DFT results

* LiYbF4 (I41/a): DFT (r2SCAN) modulus of rigidity (G) 35.0 GPa, elastic modulus (E) 93.0 GPa, lateral contraction ratio ν 0.33, crystallographic density D_x 6.15 g/cm^3, K 90.3 GPa, universal anisotropy 1.2; vs measured: density 6.09 g/cm³ (single crystal)
* Ba3Au4Ge4 (Immm): DFT (r2SCAN) modulus of rigidity (G) 25.7 GPa, elastic modulus (E) 67.5 GPa, lateral contraction ratio ν 0.31, crystallographic density D_x 8.78 g/cm^3, K 60.0 GPa, universal anisotropy 0.16